Simulation summary

CoAsO4 [P2/c, #13], spin-unpolarized by r2SCAN+U → volume 8.8 Å³/atom
Ni2InSe3 [R-3m] by DFT-PBE → density 6.09 g/cm³, energy above competing phases 71 meV/atom, cohesive energy 3.59 eV/atom, states at Fermi level 0.05 per eV per atom
LiSrInN2 [P3m1] by DFT (r2SCAN) → net moment 0.00 μB/atom
Ag5BiSe4 [P2/m, #10] by r2SCAN+D4 → volume 22.4 Å³/atom
Cs5LiS3 [Pm, #6] by DFT (r2SCAN) → net moment 0.00 μB/atom
spinel magnesium cobaltite by r2SCAN+U → density 5.18 g/cm³, energy above competing phases -17 meV/atom
CsVH3 [Ama2, #40] by r2SCAN+rVV10 → net moment 0.00 μB/atom
Cs2SrTa2O7 [I4/mmm, #139] by DFT (r2SCAN) → volume 16.2 Å³/atom
tripotassium hexafluorocobaltate [Fm-3m, #225] by r2SCAN+U → energy of formation -2.72 eV/atom
Sr2GeAs2 [P21/c] by r2SCAN+rVV10 → computed band gap 0.71 eV
Rb2CuMgF6 [Pmmm, #47] by DFT (r2SCAN) → net moment 0.10 μB/atom
Cs2LiAl3F12 [R-3m, #166] by an optimally tuned hybrid (PBE-based) → tuned share of exact exchange at short range 47.8 %, spread of the Wannier function that it's tuned on 0.57 Å²